First-principles data

formula & symmetry & case & method & remark & result \\
\hline
CaAg₂S₂ & P3̄m1 & (101̄1) slab, 9.5 Å slab & WC & - & ionization energy 4.71 eV \\
SrZnAsF & - & thin film exposing the (100) face, approx. thickness 8 Å, Bi instead of the outermost As & GGA-PBEsol & - & mean distance to the nearest neighbour 2.455 Å; height between the outermost atoms 7.292 Å; distance from a replaced site to the nearest atom of the rest of the film 2.590 Å \\
Na2Ge3P3 & P-1 & - & SCAN & - & calculated widest gap near the Fermi level 1.360 eV; calculated gap between filled and empty levels 1.360 eV \\
CuCrS2 & R3m & neutral Cr vacancy, 28-atom cell & GGA-PBEsol & doubtful: the moment doesn't fit the electron count, so bands are partly filled on this k-mesh & net spin moment of the cell 15.15 μB; largest spin moment on one atom 2.631 μB \\
Hg₇Se₃Te₄ & Cm & neutral missing Se atom (site 1 of 3), 42-atom cell, μi = μi(pure element) & N12 & doubtful: it includes the strain energy of another functional's geometry & defect formation energy 1.11 eV \\
ordered Mn₃Si₀.₇₅Ge₀.₂₅ & Pm3̄m & - & r²SCAN+rVV10 & doubtful: the cell isn't fully relaxed & energy of formation -0.22 eV/atom \\
MgNiSi3 & C2/m & Al substituting for Ni, 1 in 10 & r²SCAN & - & density of states within about 0.4 eV of the Fermi level 0.233 states/eV per atom \\
La2IrRhB2N2 & P-4m2 & (001) surface, 7.5 Å film & rev-vdW-DF2 & - & density of states within about 0.2 eV of the Fermi level 0.316 states/eV per atom \\
Pt₃Ag & R3̄m & (112̄0) slab, 8.3 Å slab & GGA-PBEsol & - & surface energy 2.13 J/m2 \\
TiCoAgAl & P4mm & (110) surface, 8.0 Å film & HSE & doubtful: it includes the strain energy of another functional's geometry & surface energy 1.36 J/m2 \\
B19 WIr & - & (001) slab, 4.8 Å slab & LDA & - & work function 5.45 eV \\
Ru₂Sn₃Pb & Fmm2 & - & SevenNet-l3i5 (machine-learned potential) & - & energy of formation -0.09 eV/atom \\